Computed values

When a vacant N site complexed with a C-on-Si substitution in beta-trisilicon tetranitride (on N bonded to 3 Si at 1.74 Å on average, magnetization 1 μB per cell at charge -2 and 0 μB per cell at charge -3, not the lowest-energy form at charge -2) is calculated with r²SCAN (remark: it has rearranged away from the named sites; the same atoms are lower as another defect; such barriers missed their lab check, and real ones can be far lower), the classical barrier for electron capture at charge state -2 (configuration-coordinate diagram) is 0.37 eV, the Marcus barrier for electron capture in charge state -2 is 0.10 eV and the Marcus hole-capture barrier, q = -3 is 1.02 eV.
We ran PBEsol on HSE06 geometries on a S substitutional complexed with a Ga substitutional in diamond-cubic germanium (Fd-3m) (at the measured lattice, charge 0, spin 1/2, about C3v symmetry, nucleus: Ge with 4 Ge at 2.45 Å, 7.94 Å from the atom with the most spin, mean of 6 alike) (remark: the cell is far too small for this state; sensitive to the k-mesh; the isotropic part lacks core polarization) and found that its ⁷³Ge isotropic HF parameter a is -12.8 MHz and its ⁷³Ge anisotropic hf coupling A_aniso (A∥ = A_iso + 2A_aniso) is -0.21 MHz.
We ran PBEsol ΔSCF on r2SCAN+rVV10 geometries on a C atom (in C8H19MoN2S; bonded to 3 H and C; one of 6 alike) of the adsorbed product of the step O-Mo(NtBu)2(NMe2)* + H2S → O-Mo(NtBu)2(SH)* + HNMe2 (earlier: Mo(NtBu)2(NMe2)2 binds at O-H and loses NMe2 as HNMe2) on (101) surface of α-cristobalite SiO₂ with a single-silanol density of 4.9 nm⁻² (surface coverage 0.61 nm⁻²) (remark: its lab check passed, but had no case like this; the product may have lower forms) and found that its C 1s binding energy (referenced to the vacuum level of the adsorbate-free surface, calibrated to one measured line) is 290.04 eV.
We ran optB88-vdW//rev-vdW-DF2 on an adlayer of CN on Ir(100) (1.19 nm² cell) and found that its coverage-dependent average formation energy per adsorbate, θ = 10.1 nm⁻², relative to CH₄, NH₃ and H₂ in the gas phase is 2.41 eV, its coverage-dependent average formation energy per adsorbate, θ = 11.8 nm⁻², relative to CH₄, NH₃ and H₂ in the gas phase is 2.70 eV and its coverage-dependent average formation energy per adsorbate, θ = 13.4 nm⁻², relative to CH₄, NH₃ and H₂ in the gas phase is 2.89 eV.
We ran harmonic transition-state theory on rev-vdW-DF2 on the reaction (CH3)2NNH2* → N(CH3)2* + NH2* on Ru(0001) precovered with 2.5 acac per nm² (1.59 nm² cell, acac: acetylacetonate) (remark: this method missed its lab check on clean surfaces' barriers; may be too fast, as any rise to the separated fragments isn't counted) and found that its log10(k_f/s⁻¹) at 200 °C is 9.6, its log10(k_f/s⁻¹) at 300 °C is 10.2 and its log10(k_f/s⁻¹) at 400 °C is 10.7.
We ran HSE06 on r2SCAN geometries on an O atom (bonded to 2 Ga and 2 Zn; 3.33 Å from the defect) at interstitial H (charge +1; as a hydroxyl; nearest metals Ga at 2.4 Å, Zn at 2.7 Å, Ga at 2.8 Å, Zn at 2.8 Å and Ga at 3.4 Å) in amorphous Ga-Zn oxide (Ga:Zn = 1:1) (remark: such values missed their lab check; a learned potential made the glass) and found that its ¹⁷O QCC (C_Q) is 2.03 MHz.
We ran HSE06 on interstitial H near the interface of HfSiO4 on Si(001) (0.1 Å into the Si from interface 2, the lower (001) face of Si against HfSiO4, bonded to 1 O at charge +1, bonded to 1 Si at charge -1) (remark: one site in one model; a metastable level; its rebonding leaves an atom further out short of a bond; this method missed its lab check; includes rebonding) and found that its configuration-coordinate difference ΔQ between the +1 and 0 charge states is 7.5 amu^½ Å.
We ran PBEsol on HSE06 geometries on Ge on Al's site next to N on O's site in α-Al2O3 (R-3c) (charge -1, spin 1/2, about C1 symmetry, nucleus: Al with 6 O at 1.82 to 1.99 Å, 3.59 Å from the atom with the most spin) (remark: this charge is never the stable one; the isotropic part lacks core polarization) and found that its isotropic hyperfine parameter a for ²⁷Al is 11.4 MHz and its b(²⁷Al) = (A_∥ − A_iso)/2 is 0.66 MHz.
We ran HSE06 on r2SCAN geometries on an H atom (neighbours In at 1.72 Å (which has 3 O), Ga at 2.01 Å (3 O); nearest O at 2.48 and 2.67 Å) at an O vacancy holding two H (charge 0; as two H on metals; the missing O was bonded to 2 In and 1 Ga; nearest metals Ga at 1.8 Å, In at 2.1 Å, In at 2.5 Å, Ga at 3.0 Å and Zn at 3.0 Å) in amorphous mixed oxide of indium, gallium and zinc in the atomic proportions 2:3:1 (remark: such values missed their lab check, which had only other elements; a learned potential made the glass) and found that its electric quadrupole coupling constant C_Q of the ²H nucleus is 0.079 MHz and its asymmetry η_Q of the quadrupole coupling tensor is 0.10.
We ran r2SCAN ΔSCF on r2SCAN+rVV10 geometries on an N atom (in C8H25N4Sn; bonded to 2 C and Sn, and to Hf of the surface) of reacted Sn(NMe2)4 (turned into C8H25N4Sn (with H from the slab, on Hf and O)) on hydroxylated monoclinic HfO2(001), with 7.6 bridging OH per nm² (coverage 0.95 per nm²) (remark: not checked against measurements; other products may be lower) and found that its N 1s core-level shift relative to N bonded to 2 C and Sn in gas-phase Sn(NMe2)4 is -0.10 eV, its N 1s XPS binding energy shift due to initial-state effects, relative to N attached to 2 C and Sn in tetrakis(dimethylamino)tin (TDMASn) vapor is 1.09 eV and its screening contribution to the N 1s binding-energy shift relative to N bonded to 2 C and Sn in tetrakis(dimethylamido)tin vapour is -1.19 eV.
When a Cr-on-Zr substitution in monoclinic zirconium oxide (P2₁/c) (charge -2, spin 2, about C1 symmetry, nucleus: O with 3 Zr at 2.06 to 2.18 Å, 2.8 Å from the atom with the most spin) is calculated with r2SCAN on HSE06 geometries (remark: in a test radical the isotropic part was over 25% off the all-electron value), the ¹⁷O Fermi contact term is -4.49 MHz and the ¹⁷O anisotropic HFCC A_aniso (A∥ = A_iso + 2A_aniso) is -0.90 MHz.
We ran PBE0-D3(BJ) on r2SCAN+rVV10 geometries on the reaction Si-N + H2S → Si-SH + H-N of one molecule with one Si-N bond in a-Si₂N₂O (for one typical Si–N bond of length 1.69 Å, Si bound to 3 N and 1 O, departing N bound to 3 Si, Si–N–Si angles of 121° and 139° to this bond) (remark: not checked against measurements; a learned potential made the glass; other bonds change too) and found that its energy of the unreacted molecule adjacent to the bond vs. the isolated molecule and guest-free glass is 2.45 eV.
When one additional Br atom incorporated in an amorphous Ti₃₅Si₂₂N₄₃ matrix (one structural model, energetically preferred site, distances to Ti: 2.52, 2.63, 2.69, 2.71 Å) is calculated with r²SCAN (remark: a most stable site has a host atom moved to another place, and a lower one may have been missed; a learned potential made the glass), the lowest of the three Br vibrational frequencies with host atoms fixed is 129 cm⁻¹, the second-highest of the three vibrational frequencies of Br in the frozen host is 173 cm⁻¹ and the highest of the three Br vibrational frequencies with host atoms fixed is 216 cm⁻¹.
When thermal atomic layer deposition of CoSi₂ from CoCl₂ followed by Si₂H₆ on the mixed Co/Si-terminated CoSi₂(110) surface (doses: 10 Pa for 2 s then 100 Pa for 10 s, with 5 s purges) is calculated with a mean-field microkinetic model on optB88-vdW//rev-vdW-DF2 (worse than guessing on published processes) (remark: this model missed its lab check; growth may be false or begin too cold, as the functionals may put it too far downhill; growth from the precursor alone may be false; some by-products' volatility is assumed; unlimited, CVD-like growth from an endless supply of gas, with solid CoCl2 favoured; the amount may depend on the film's assumed reach), the net growth per cycle of cobalt at a deposition temperature of 200 °C is 51 atoms/nm² and the net growth per cycle of silicon at a deposition temperature of 200 °C is 100 atoms/nm².
We ran PBEsol on Sn_1 on Ti(0001) (remark: the same calculation in r2SCAN+rVV10 missed its lab check on metal adatoms; the program warned about an electronic state) and found that its ΔE_ads from the free atom (negative = exothermic) is -4.555 eV.
We ran r2SCAN on HSE06 geometries on a Ga interstitial complexed with a Ca-on-Ga substitution in monoclinic gallia (charge +1, spin 1/2, on the Ga site with 6 O at a mean 2.00 Å, about C1 symmetry, nucleus: Ga with 4 O at 1.82 to 2.12 Å and 1 Ga at 2.47 Å, part of the defect and with the most spin) (remark: this charge is never the stable one; the isotropic part lacks core polarization; in a test radical the isotropic part was over 25% off the all-electron value) and found that its ⁶⁹Ga isotropic hyperfine coupling is 2070 MHz and its Ga-69 dipolar hyperfine constant A_dip (A∥ = A_iso + 2A_dip) is 69.0 MHz.
When a free-standing (100) film of 6 cation layers cut from polar orthorhombic (Pca21) Hf0.5Zr0.5O2 (polar axis c, Hf and Zr in alternate planes, 1×2 cell, bare, doped with 1 Ca for Hf and 1 O vacancy per 51 Å² cell, dopants in the outermost cation layer at the face with the lower vacuum level before doping) is calculated with r2SCAN+rVV10 (remark: not checked against measurements), the mean CN_eff(Ca) is 3.9, the mean Ca–ligand bond length is 2.276 Å, the average Bader charge of Ca is 1.61 e, the separation of the closest Ca–V_O pair is 2.44 Å and the mean change of the bond vectors well away from the dopants is 0.02 Å.
We ran r²SCAN on an O atom (bonded to 2 In and 2 Zn; 3.69 Å from the defect) at interstitial H (charge -1; as H on metal; nearest metals In at 1.7 Å, Zn at 1.8 Å, In at 2.1 Å, In at 3.3 Å and In at 3.4 Å) in amorphous oxide of In and Zn in the atomic ratio 2:1 (remark: not checked against measurements; a learned potential made the glass; usually not the lowest form at this charge; without the cell's charged background, about 0.2 eV higher per unit of positive charge; with the core hole its sign may differ) and found that its initial-state ΔBE(O 1s) vs. the O mean in the defect-free film is 0.23 eV and its defect-induced initial-state shift in the O 1s binding energy of the same atom is -0.04 eV.
When one V atom on a free-standing trigonal-prismatic (1H) MoTe₂ monolayer missing one Te atom from its upper face (adsorbed from above, 62-atom sheet supercell) is calculated with HSE06+rVV10 on r2SCAN+rVV10 geometries, the highest occupied molecular orbital (HOMO) energy with respect to the vacuum on the atom's side of the sheet is -5.14 eV and the LUMO energy relative to the vacuum level on the atom's side is -3.77 eV.
When a F-on-O substitution in wurtzite beryllia (P6₃mc) (total spin moment of 0 μB in the -1 charge state and 1 μB in the -2 charge state) is calculated with HSE06 (remark: one charge is never the lowest (negative U)), the configuration-coordinate difference ΔQ between the q = -1 and q = -2 equilibrium geometries is 1.95 amu^½ Å and the largest shift in atomic position between the relaxed -1 and -2 charge states is 0.38 Å.
When an Al atom (in C4H10AlO; bonded to O and C, and to 3 Cu of the surface) of the adsorbed product of the step AlMe2(OiPr) → AlMe(OiPr)* + Me* on uncovered (111) face of copper (surface coverage 1.14 nm⁻²) is calculated with PBEsol ΔSCF on r2SCAN+rVV10 geometries (remark: not checked against measurements; the product may have lower forms), the core-level Al 2p3/2 binding-energy shift (relative to Al bonded to O and 2 C in gaseous AlMe2(OiPr), after adding the adsorbate-free surface's work function) is -1.59 eV.
We ran rev-vdW-DF2 on the reaction Hf(NH3)CpCl3* → HfCpCl3* + NH3* on Hf/N-terminated HfN(100) (remark: this method puts whole depositions too far uphill; an adsorbate's ring lies on the surface, and has nearly left its metal) and found that its ΔE of reaction with adsorbates at infinite separation is -0.07 eV.
When the aqueous cleavage of the Si-O bond of Si(CH3)(OH)2-OH (a cluster model of a low-k organosilicate) by acid hydrolysis with H3O⁺ (3 further explicit waters, etchant at 1 mol/L, associative path) is calculated with PBE0-D3(BJ)/SMD//B3LYP-D4 (remark: this method missed its lab check; probably too high, as the hydronium must stay beside the bond), the Gibbs free energy barrier at 25 °C (largest rise from the reactants or any preceding minimum) is 80.5 kJ/mol and the log10(k_Eyring/s⁻¹) per bond at 25 °C with 1 mol/L etchant is -1.3.
We ran r2SCAN+rVV10 on the reaction Zn (adatom) + Al (top layer) → Zn (top layer) + Al (adatom) (incorporation of an adatom) on clean AlAs(110) (1.36 nm² cell) and found that its mean length of the Zn atom's bonds to the host (as an adatom) is 2.56 Å and its mean length of the Zn atom's bonds to the host (in the top layer) is 2.47 Å.
When the reaction SiHCl₃* → SiHCl₂* + Cl* on Ru/Si-terminated CsCl-type RuSi(110) with 16.5 Ru per nm² preadsorbed (0.97 nm² of surface per periodic cell) is calculated with optB88-vdW//rev-vdW-DF2 (remark: the same calculation in rev-vdW-DF2 missed its lab check on clean surfaces' barriers; the surface itself rearranges; the program warned about an electronic state; an adsorbed state may be short-lived; the saddle is mainly another motion than the bond's breaking; further bonds break past the saddle), the activation barrier for the back reaction starting from separately adsorbed products is 2.54 eV.
We ran transition-state theory on r2SCAN+rVV10 on Ge_1 on Ta(100) (remark: this method missed its lab check on barriers; the prefactor is assumed, and may be tenfold off) and found that its adatom-surface atom exchange rate per path at 25 °C is 1e-30 s⁻¹, its adatom-surface atom exchange rate per path at 100 °C is 3.8e-22 s⁻¹, its adatom-surface atom exchange rate per path at 250 °C is 2.3e-12 s⁻¹ and its adatom-surface atom exchange rate per path at 400 °C is 6e-07 s⁻¹.
When a C atom (in C8H24N4Ta; bonded to 3 H and N; one of 8 alike) of the adsorbed product of the step O-H* + Ta(NMe2)5 → O-Ta(NMe2)4* + HNMe2 on hydroxylated (0001) surface of wurtzite ZnO with 5.6 bridging OH groups per nm² (surface coverage 0.92 nm⁻²) is calculated with PBEsol ΔSCF on r2SCAN+rVV10 geometries (remark: not checked against measurements; the slab has an unscreened polarization field; the product may have lower forms), the ΔE_B(C 1s) relative to C bonded to 3 H and N in the free Ta(NMe2)5 molecule is -2.32 eV.
When the gas-phase dissociative electron attachment e⁻ + Te(NEtMe)2 → Te(NEtMe)⁻ + NEtMe is calculated with CCSD(T)//ωB97X-D3(BJ) (remark: not checked against measurements), the reaction threshold energy from thermochemistry at 0 K is 0.13 eV.
When a Si dangling bond (backed by two Si and one Ge, a centre of the Pb family) near the interface of SiO₂ on pseudomorphic Si₀.₅Ge₀.₅(001) with the in-plane lattice constant of Si (0.9 Å into the Si0.5Ge0.5 from interface 1, total charge 0, reaction: Si-H → bare Si + H on a nearby anion) is calculated with r²SCAN (remark: one path at one site in one model; the same calculation in HSE06 missed its lab check), the forward activation energy is 2.05 eV, the reverse barrier is 0.04 eV and the reaction energy (negative = exothermic) is 2.00 eV.
We ran ωB97M-V//r2SCAN+rVV10 on the reaction Si2Cl6 → SiCl3* + SiCl3* (dissociative adsorption; SiCl3 = trichlorosilyl) on bare GaAs film surface, (110) orientation (cell cross-section 1.35 nm² parallel to the surface) (remark: not checked against measurements) and found that its product energy referenced to the separated reactants is -1.61 eV.
When an O atom (bonded to 3 Al at 1.73 to 2.06 Å; 4.7 Å from the defect's centre; 4.2 Å into the amorphous Al2O3 from the other interface) at an O vacancy (charge 0; 3.3 Å into the amorphous Al2O3 from the interface) in a stack of a-Al₂O₃/a-In₃GaZn₂O₈ stack is calculated with r2SCAN ΔSCF on HSE06 geometries (remark: atoms' shifts narrowly missed their lab check; one small model of the interface), the oxygen 1s binding energy minus its average over the interior of the amorphous Al₂O₃ lacking the defect is -0.58 eV.
We ran RPBE//rev-vdW-DF2 on the reaction Ti(N(CH3)2)2Cl2* → Ti(N(CH3)2)Cl2* + N(CH3)2* on Si-terminated C54-TiSi2(111) precovered with 17.6 Ti per nm² (1.36 nm² of surface per periodic cell) (remark: the program warned about an electronic state) and found that its TS energy vs. gas-phase reactant is -2.18 eV and its E_TS(covered) − E_TS(clean), both relative to the gas phase is -2.57 eV.